First-principles data

With PBEsol on r2SCAN geometries, we obtain for substitutional Nb on the Ru site in amorphous Ru72B28 (mean over sites) (remark: not checked against measurements; a learned potential made the glass; some hops differ from the host atom's; only 2 sites gave a value; sites were chosen for an easy hop of the host's atom) an E_bind to an adjacent Ru vacancy (> 0 for attraction) of 0.24 eV.
Calculations on the vacancy-Ti pair (VSi–TiSi) in 4H-SiC (on the hexagonal site of Si and the quasi-cubic site of Si, net spin 3 μB at charge -1 and 2 μB at charge -2) with HISS (remark: the same atoms are lower as another defect; the spin is unsure; such values missed their lab check) yield a Franck–Condon relaxation energy in charge state -1 after a vertical transition from charge state -2 of 0.44 eV, a dimensionless Huang–Rhys coupling constant S for the defect relaxing in charge state -1 from its charge -2 geometry of 7.9, an energy of the effective phonon mode at charge -1, 1D configuration coordinate for the -1/-2 transition of 49 meV, a Franck–Condon relaxation energy in charge state -2 after a vertical transition from charge state -1 of 0.39 eV, a dimensionless Huang–Rhys coupling constant S for the defect relaxing in charge state -2 from its charge -1 geometry of 7.1 and an energy of the effective phonon mode at charge -2, 1D configuration coordinate for the -1/-2 transition of 48 meV.
Calculations on a Zn atom (bonded to 4 O; 2.72 Å from the defect) at an O vacancy holding two H (charge +2; as one H on metal and a hydroxyl; the missing O was bonded to 4 Zn; nearest metals Zn at 1.9 Å, Zn at 2.0 Å, Zn at 2.2 Å, Zn at 2.4 Å and Zn at 2.7 Å) in amorphous In-Zn oxide (In:Zn = 1:5) with HSE06 on r2SCAN geometries (remark: such values missed their lab check; a learned potential made the glass) yield an electric quadrupole interaction constant C_Q(⁶⁷Zn) of 9.7 MHz.
With r2SCAN+rVV10//rev-vdW-DF2, we obtain for *CH2NH → *CHNH + *H on the Al/Ru-terminated RuAl(110) facet (remark: not checked against measurements; the slab's lower magnetic state isn't used) a reaction energy with each species adsorbed separately of -0.63 eV.
With PBEsol, we obtain for the band of the antisymmetric deformation of CH3 bonded to In (4 modes per cell) at the reacting site after the step Hf-O-H* + InMe3 → Hf-O-InMe2* + CH4 (earlier: HfCl4 binds at O-H and loses Cl as HCl, then H2O replaces the grafted group's Cl with OH, releasing HCl (three times)) on low-cristobalite SiO2(101) (single-silanol coverage: 4.9 nm⁻²) (1.6 nm² cell) (remark: not checked against measurements; noisy force constants; the product may have lower forms; rough, from few k-points) a total in-plane IR intensity per cell (both components added) of 3.9 km/mol.
Calculations on a Ga atom (bonded to 5 O; 3.16 Å from the defect) at an O vacancy holding one H (charge +1; as H on metal; the missing O was bonded to 3 Ga; nearest metals Ga at 1.5 Å, Ga at 1.9 Å, Ga at 3.4 Å, Ga at 3.6 Å and Ga at 3.6 Å) in amorphous oxide of In and Ga in the atomic ratio 1:5 with HSE06 on r2SCAN geometries (remark: such values missed their lab check; a learned potential made the glass; includes a lasting rearrangement of the glass; the sign means little, as η is near 1) yield a ⁷¹Ga QCC (C_Q) of -15.6 MHz.
Calculations on the reaction SiHCl3* → SiCl3* + H* on Si-terminated NiSi2(111) precovered with 1.7 PF3 per nm² (1.15 nm² cell) with harmonic transition-state theory on RPBE//rev-vdW-DF2 (remark: may be too fast, as any rise to the separated fragments isn't counted; the reactant is unbound in this method, so this means little) yield a log10(kf/s⁻¹) at 200 °C of 6.6, a log10(kf/s⁻¹) at 300 °C of 7.6 and a log10(kf/s⁻¹) at 400 °C of 8.3.
With r2SCAN molecular dynamics, we obtain for the recoil ejection of Cl from the surface of Cl-modified TiN(100) (N → 3 Cl, 2.8 per nm²), initially bare (kick along the outward normal to the Cl atom, which has 3 Cl-Ti bonds to the surface and lies 1.02 Å below the highest atom, 0.71 nm² cell at 0 K) (remark: not checked against measurements; the fragment may still share charge with the slab where its flight was stopped) a threshold recoil energy of 5.09 eV and a ratio of the recoil energy threshold to the removal energy with atoms held fixed of 1.05.
Calculations on W on Hf's site next to a vacancy of Hf in HfZrO4 in Pc (polar orthorhombic phase, Hf and Zr in alternate (001) planes, charge -1, spin 1/2, about C1 symmetry, nucleus: Zr with 7 O at 2.01 to 2.28 Å, 2.15 Å from the atom with the most spin) with PBEsol on HSE06 geometries (remark: this charge is never the stable one; the isotropic part lacks core polarization) yield a Zr-91 spin-dipolar hyperfine constant A_dip (A∥ = A_iso + 2A_dip) of -1.15 MHz.
Calculations on an extra Ag atom in amorphous InGaZnO4 (charge +2, Fermi level at mid-gap, mean over cells' lowest sites) with HSE06 on r2SCAN geometries (remark: not checked against measurements; a learned potential made the glass) yield a solution energy relative to a free silver atom of -1.98 eV.
Calculations on Si–Ge bond cleavage in SiH(GeH3)2-GeH3 (a cluster model of SiGe) by NH2O⁻ in aqueous solution (3 further explicit waters, etchant at 1 mol/L, associative path) with ωB97M-V/SMD//B3LYP-D4 (remark: this method missed its lab check) yield a Gibbs free energy of the reactant complex relative to the separated reactants at 25 °C of 26.5 kJ/mol, a ΔG of the first intermediate (adduct) vs. separated reactants at 25 °C of 3.5 kJ/mol, a G_rel of intermediate 2 after bond scission and attachment of a new group to the center (25 °C, reference: separated reactants) of 17.4 kJ/mol, a G(TS3, H transfer) − G(isolated reactants) at 25 °C of 61.3 kJ/mol and a Gibbs energy ΔG of the post-reactive complex relative to the reactants at infinite separation (25 °C) of -47.5 kJ/mol.
Calculations on the H-Mg pair (H_i–Mg_In) in zinc-blende InP (in its lowest form at each charge) with r2SCAN yield a lowest eigenvalue of the elastic dipole tensor in charge state 0 (positive for lattice expansion) of 3.4 eV, a P2 (q = 0), elastic dipole tensor eigenvalue with P1 ≤ P2 ≤ P3 (positive for expansion) of 3.4 eV and a P1 in the 0 charge state (elastic dipole principal values ordered P1 ≥ P2 ≥ P3, positive for dilatation of the crystal) of 4.0 eV.
With LAK on r2SCAN geometries, we obtain for an In atom (bonded to 5 O; 3.09 Å from the defect) at interstitial H (charge -1; as H on metal; nearest metals Zn at 1.6 Å, Zn at 1.7 Å, In at 3.1 Å, In at 3.4 Å and Zn at 3.4 Å) in non-crystalline In–Ga–Zn oxide with [In]:[Ga]:[Zn] = 5:1:6 (remark: such values missed their lab check, which had only other elements; a learned potential made the glass; usually not the lowest form at this charge; includes a lasting rearrangement of the glass) a ¹¹⁵In NQCC (C_Q) of 398 MHz.
Calculations on the band of the skeletal bend at N bonded to two C and two Mo (mixed with the rock of CH3 bonded to N; symmetric Mo-N stretch of N bonded to two C and two Mo; one mode per cell) at the reacting site before the step NMe2* + H* → HNMe2 (earlier: HNMe2 dissociates at a bond to H) on pristine Mo(110) (1.1 nm² cell) with PBEsol (remark: such values missed their lab check in r2SCAN+rVV10) yield a harmonic vibrational frequency of 498 cm^-1.
Calculations on the CsCl-type NiAl Σ3 (111)[1-10] symmetric tilt boundary with Ta replacing Ni (7.04 solute atoms per nm²) with r2SCAN (remark: the solute changed the boundary's structure) yield a nearest-neighbour Ta–Ni spacing (minimum) of 2.60 Å, a nearest-neighbour Ta–Al spacing (minimum) of 2.74 Å, a Bader charge of the Ta solute of 0.60 e and a Δδn (normal expansion, relative to clean GB) of 0.46 Å.
With HSE06 on r2SCAN geometries, we obtain for an O atom (bonded to 1 In and 3 Zn; 3.88 Å from the defect) at an O vacancy holding one H (charge +1; as H on metal; the missing O was bonded to 1 In and 3 Zn; nearest metals Zn at 1.7 Å, Zn at 2.2 Å, In at 2.2 Å, Zn at 2.5 Å and Zn at 3.2 Å) in amorphous oxide of In and Zn in the atomic ratio 1:3 (remark: such values missed their lab check; a learned potential made the glass) a ¹⁷O quadrupolar coupling constant C_Q of -2.28 MHz.